Compound, Space group, System, Functional, Remark, Result
gaseous Zr(NMe2)2, -, name: bis(dimethylamido)zirconium, r2SCAN-D4//ωB97X-D3(BJ), not checked against measurements; a ground state's spin is unsure, adiabatic ionization potential 5.42 eV; EA (vertical) 0.22 eV; electron affinity E(optimized neutral) − E(optimized anion) 0.31 eV
cyclo[C(CHCH₂)CH(O)CHCHCHCH]* + O* → cyclo[C(CHCH)CH(O)CHCHCHCH]* + OH* on Ru(101̄5), -, -, harmonic transition-state theory on optB88-vdW//rev-vdW-DF2, the same calculation in rev-vdW-DF2 missed its lab check on barriers, "log10 of the site-normalized forward rate constant in s⁻¹ at unit coverages, 200 °C -4.8; log10 of the site-normalized forward rate constant in s⁻¹ at unit coverages, 300 °C -1.8; log10 of the site-normalized forward rate constant in s⁻¹ at unit coverages, 400 °C 0.4; log10 of the reverse rate coefficient in s⁻¹ per surface site at 300 °C, for unit coverages of the reacting species 1.7"
amorphous InGaZnO4 of low density (5.53 g/cm³), -, "O atom (bonded to 2 In and 1 Ga; 2.78 Å from the defect) at interstitial H (charge -1; as H on metal; nearest metals In at 1.9 Å, In at 2.0 Å, In at 3.6 Å, In at 3.7 Å and In at 3.7 Å)", HSE06 on r2SCAN geometries, such values missed their lab check; a learned potential made the glass; usually not the lowest form at this charge, ¹⁷O quadrupolar coupling constant C_Q 5.73 MHz
"wurtzite Al₀.₇₅Sc₀.₂₅N with substitutional Ca on 6.25% of cations, charge-compensated by N vacancies on 2.08% of the N sublattice", -, "unstressed, one Al₃₃Sc₁₂Ca₃N₄₇ SQS, +P to −P along the lowest unconstrained path located, 48 f.u. switched", HSE06 on r2SCAN+rVV10 geometries, -, computed energy gap (at the transition state) 2.61 eV
bare Mo(110), -, "MoO2Cl2 adsorbed on a full inhibitor layer of methanesulfonic acid (bound by MeSO3H → CH3SO3* + ½ H2; 5.9 per nm²), less one molecule per cell,, 1.54 nm² cell", rev-vdW-DF2//r2SCAN+rVV10, not checked against measurements; the reference layer relaxed to a lower form, energy change on adsorption of the intact molecule (negative if bound) -1.14 eV
free-standing slab model of the anatase (I41/amd) TiO₂ (112) surface containing 6 cation layers, -, 1 H₂O adsorbed on each surface per 29 Å² cell, r2SCAN+rVV10, not checked against measurements, "distance between cation planes 1 and 2, counting inward from the surface (average of top and bottom faces) 2.292 angstrom; distance between cation planes 2 and 3, counting inward from the surface (average of top and bottom faces) 2.325 angstrom; distance between cation planes 3 and 4, counting inward from the surface (average of top and bottom faces) 2.317 angstrom"
amorphous In-Ga-Zn oxide (In:Ga:Zn = 2:1:2), -, "Zn atom (bonded to 4 O at 1.91 to 2.03 Å), defect-free, quenched sample 3", LAK on r2SCAN geometries, such values missed their lab check; a learned potential made the glass, electric quadrupole interaction constant C_Q(⁶⁷Zn) 8.4 MHz
first saddle point along the reaction coordinate for Si–Ge cleavage by OH⁻ in water (SiGe modeled as a SiH(OH)₂-GeH₃ cluster), -, "3 further explicit waters, etchant at 1 mol/L, associative path; at this point: Si-O forms", ωB97M-V/SMD//B3LYP-D4, -, Wiberg bond order (WBO) of the silicon–germanium bond to the leaving group 0.89; IAO charge on the central Si atom 1.26 e; IAO charge on the leaving Ge 0.12 e; Si-O Wiberg bond order (forming bond) 0.20
monoclinic ordered Hf₀.₅Zr₀.₅O₂, No. 7, "Ga at the Hf position (GaHf), polar orthorhombic phase, Hf and Zr in alternate (001) planes, charge 0, spin 1/2, about C1 symmetry, nucleus: O with 2 Hf at 2.02 to 2.23 Å and 1 Zr at 2.17 Å, 2.61 Å from the atom with the most spin", r2SCAN on HSE06 geometries, "a lower, rearranged state exists; in a test radical the isotropic part was over 25% off the all-electron value", isotropic ¹⁷O HFCC -18.5 MHz; ¹⁷O axial hyperfine parameter b with A∥ = a + 2b -16.5 MHz
gas-phase dissociative ionization e⁻ + Cu(acac)(OH2) → Cu(acac)⁺ + H2O + 2 e⁻, -, acac: acetylacetonato, PBE0-D3(BJ)//ωB97X-D3(BJ), not checked against measurements; the double hybrid and the other functionals disagree, thermochemical threshold at 0 K 8.15 eV
CH₃NC(CH₃)NCH₂* → CH₃NC(CH₃)NCH* + H* on the Al-terminated RuAl(100) surface, -, -, rev-vdW-DF2, this method missed its lab check, transition-state energy relative to the adsorbed reactant 1.47 eV; TS energy vs. gas-phase reactant -1.95 eV
NbNiP2, Pnma, "r2SCAN structure, axes b < a < c", r²SCAN, -, "(ρ₀λ)_a, constant mean free path 22.0 ×10⁻¹⁶ Ω m²; ρ₀λ product along b (constant mean free path approximation) 25.9 ×10⁻¹⁶ Ω m²; ρλ along the c axis at constant λ 30.3 ×10⁻¹⁶ Ω m²; constant-mean-free-path ρλ (harmonic mean over the three principal axes) 25.6 ×10⁻¹⁶ Ω m²"
"2×1-reconstructed Si(001), otherwise H-terminated", -, "reaction Si4H10(g) → Si2H5* + Si2H5* (dissociative adsorption) at the two atoms of one dimer (bare Si and bare Si), in-plane supercell area 2.36 nm²", HSE06-D3(BJ)//r2SCAN+rVV10, not checked against measurements, "adsorption energy before reaction, E(adsorbed) − E(separated) -1.10 eV; reaction energy ΔE, separated reactants → product -3.16 eV"
c-boron phosphide, -, "Sb at the B position (SbB), 1 × 10²⁰ cm⁻³ defects in the +1 charge state, 1 unpaired electron each, excluding scattering by free carriers", PBEsol (partly with r2SCAN force constants) + T-matrix and Boltzmann transport, "the same calculation in r2SCAN missed its lab check on dopants that give free carriers; leaves out scattering by the defect's spin or reorientation; from a small supercell, whose images affect the defect strongly", κ_lat(200 K) 183 W/mK; κ_lat(400 K) 110 W/mK; κ_lat(600 K) 84.5 W/mK
an isolated pair of neutral Br and Zr atoms, -, "lowest electronic state found, relative to the separate atoms", scalar-relativistic LDA, not checked against measurements, energy relative to the separated atoms at R = 0.7 Å 671.2 eV; energy relative to the separated atoms at R = 0.8 Å 416.0 eV; energy relative to the separated atoms at R = 0.9 Å 268.7 eV; energy relative to the separated atoms at R = 1 Å 176.3 eV; energy relative to the separated atoms at R = 1.1 Å 116.8 eV; energy relative to the separated atoms at R = 1.2 Å 77.58 eV
AlH₂Cl* on Al/Sc-terminated Al₃Sc(111), -, -, detailed balance with unit sticking on rev-vdW-DF2, "this method missed its lab check on binding energies; some starts fell apart, so it may be short-lived", log10 of the thermal desorption rate constant k_des in s⁻¹ at 200 °C -0.8; log10 of the thermal desorption rate constant k_des in s⁻¹ at 300 °C 2.2; log10 of the thermal desorption rate constant k_des in s⁻¹ at 400 °C 4.3
amorphous Si₃N₄ with 4.3×10¹⁴ cm⁻² NH₂ and 4.3×10¹⁴ cm⁻² NH, -, "reaction Mo(PhEt)2 → Mo(PhEt)* + PhEt (Mo(PhEt)2 = bis(ethylbenzene)molybdenum) at a full inhibitor layer of butanal (bound by butanal → C4H8O*; 0.9 per nm²), 10 Pa gas pressure, 1.16 nm² cell", transition-state theory on HSE06-D3(BJ)//r2SCAN+rVV10, "not checked against measurements; crowded by its periodic images; from a constrained structure, not a true saddle; its edge-sharing tetrahedra may be unusually reactive; one patch of a glass that a learned potential made; the slab has a lower form; with estimated vibrations", "Arrhenius E_a of the reaction from the adsorbed state at 250 °C 1.67 eV; log10 k_fwd (k_fwd in s⁻¹, adsorbed reactant) at 250 °C -5.0"
"Y-doped polar orthorhombic (Pca2_1) Hf₀.₅Zr₀.₅O₂ with Y on 6.25% of cation sites, compensating vacancies on 1.56% and uncompensated vacancies on 1.56% of the O sites", -, "fully relaxed, single Hf₁₅Zr₁₅Y₂O₆₂ SQS", r2SCAN+rVV10, not checked against measurements, unit-cell edge length a 5.264 angstrom; lattice constant b 5.056 angstrom; c 5.083 angstrom
the gas-phase reaction GaF3(CO) → GaF3 + CO, -, -, a collision-limit estimate on r2SCAN-D4//PBE0-D3(BJ), not checked against measurements, upper bound on log10(k∞/s⁻¹) at 200 °C 10.8; upper bound on log10(k∞/s⁻¹) at 300 °C 11.8; upper bound on log10(k∞/s⁻¹) at 400 °C 12.5
anatase TiO2 with 4 F for O and 1 Ti vacancy in 16 formula units, -, "lowest arrangement found, stress-free, space group C2, the ideal anatase cell's axes a ≤ b", GGA-PBEsol, not checked against measurements; includes local shifts around the defects, average a-axis polar displacement of titanium atoms 0.005 angstrom; average polar shift of Ti in the b direction 0.005 angstrom; average c-axis polar displacement of titanium atoms 0.000 angstrom; formal-charge ionic polarization 1.6 μC cm⁻²
a-SiO₂ (4.1 OH/nm²), -, "MoCl5 adsorbed on a full inhibitor layer of 2,2,6,6-tetramethyl-3,5-heptanedione (enol) (bound by Hthd + OH* → C11H19O2* + H2O; 1.4 per nm²), less one molecule per cell,, in-plane cell area 1.45 nm²", r2SCAN+rVV10, one patch of a glass that a learned potential made; the slab has a lower form, nearest-neighbour distance from the molecule's Cl to surface H 2.09 angstrom; nearest-neighbour distance from the molecule's Mo to surface O 2.23 angstrom; h(Mo) of the precursor above the uppermost heavy atom of the unperturbed layer -1.0 angstrom; q_Bader of the adsorbed molecule -0.07 e
HF-induced Si–N bond rupture in SiH(NH₂)₂–NHSiH₃ (a model compound for polysilazane or hydrogen-rich nitride) in aqueous media, -, "3 extra explicit H2O, [etchant] = 1 M, associative pathway", ωB97M-V/SMD//B3LYP-D4, this method missed its lab check, "electronic energy of INT3 (adduct) relative to the separated reactants -145.5 kJ/mol; electronic energy ΔE of transition state 4 (H transfer) with respect to the free reactants -106.0 kJ/mol; E_rel of intermediate 4 (adduct, electronic energy, zero at isolated reactants) -107.7 kJ/mol; electronic energy of the fifth transition state relative to the separated reactants (Si-N breaks and H transfer) -86.1 kJ/mol; product complex (PC) electronic energy relative to infinitely separated reactants -168.0 kJ/mol"
surface-bound SiCl on the mixed Ru/Si-terminated (110) plane of RuSi with the CsCl crystal structure, -, slab cell with a surface area of 0.97 nm², rev-vdW-DF2, -, "electron work function at a surface coverage of 5.1 nm⁻² 5.20 eV; mean net charge per adsorbate from Bader analysis, coverage 5.1 per nm² 0.27 e; electron work function at a surface coverage of 6.2 nm⁻² 5.35 eV; mean net charge per adsorbate from Bader analysis, coverage 6.2 per nm² 0.22 e; electron work function at a surface coverage of 7.2 nm⁻² 5.17 eV; mean net charge per adsorbate from Bader analysis, coverage 7.2 per nm² 0.25 e"
gaseous Nb(OH), -, name: hydroxoniobium, r2SCAN-D4//ωB97X-D3(BJ), not checked against measurements, vertical ionisation energy (VIE) 6.96 eV; adiabatic ionization potential 6.65 eV; EA (vertical) 0.48 eV; electron affinity E(optimized neutral) − E(optimized anion) 0.52 eV; vertical electron detachment energy of the anion 0.53 eV
gas-phase reaction MoCl5 + SiF(OH)(OSiH3)2 → Mo(OSiF(OSiH3)2)Cl4 + HCl, -, second reactant: a molecular model of a silanol beside a fluoride; surface modeled: silica, r2SCAN-D4//ωB97X-D3(BJ), not checked against measurements, ΔH_rxn at 298 K -30.4 kJ/mol
orthorhombic rhodium silicide, No. 62, "randomly distributed substitutional Rh on Si sites, concentration 6% on the silicon sublattice, 3.0 per 100 sites overall", LDA on PBEsol geometries, "a cell changed shape, which a film might not allow", "electronic density of states at the Fermi energy, N(E_F) 0.41 states/(eV atom)"
a-Y₂Si₂O₇, -, "reaction Si-O + H2O → Si-OH + H-O of one molecule with one Si-O bond, at one 1.57 Å bond picked for a low transition state, with the attacked Si bonded to 4 O, and the leaving O to 1 Si and 1 Y at an angle of 139° to the bond, before the molecule comes", r2SCAN+rVV10, a learned potential made the glass, QTAIM charge of the attacked Si center 3.22 e; partial charge (Bader) on the leaving O -1.56 e
cubic rhodium aluminide, No. 221, Al self-interstitial (Alᵢ), r²SCAN, this method missed its lab check on diffusion in compounds; a lower path may exist, "diffusion barrier 0.28 eV; activation energy for diffusion (formation + migration), stoichiometric crystal at 300 °C 8.23 eV"
tetragonal Ru₂CaP₂, No. 139, r2SCAN lattice parameters and atomic positions, r²SCAN, -, Fermi velocity averaged over the Fermi surface 6.71 ×10⁵ m/s
amorphous In-Ga-Zn oxide (In:Ga:Zn = 1:2:1), -, "O atom (bonded to 1 In and 3 Ga; 2.83 Å from the defect) at an O vacancy holding one H (charge +1; as H on metal; the missing O was bonded to 1 In and 2 Ga; nearest metals Ga at 1.8 Å, In at 1.9 Å, Ga at 2.2 Å, Ga at 3.6 Å and Ga at 3.7 Å)", HSE06 on r2SCAN geometries, "such values missed their lab check; a learned potential made the glass; includes a lasting rearrangement of the glass; the sign means little, as η is near 1", ¹⁷O quadrupolar coupling constant C_Q 4.33 MHz
gaseous RhCp, -, name: (cyclopentadienyl)rhodium, B2GP-PLYP-D3(BJ)//ωB97X-D3(BJ), not checked against measurements; spin-contaminated, vertical ionisation energy (VIE) 6.77 eV
orthorhombic hafnium dioxide, No. 29, "vacancy–H defect pair (V_O–Hᵢ), most stable configuration of each charge state", HSE, not checked against measurements, "lowest principal elastic dipole moment at charge -3 and E_F = E_v (positive sign: defect expands the lattice) -1.2 eV; middle principal elastic dipole moment at charge -3, Fermi level at VBM (sign convention: positive expands the crystal) 11.4 eV; largest elastic dipole eigenvalue at charge -3, Fermi energy at the valence-band maximum (positive if the lattice expands) 20.2 eV"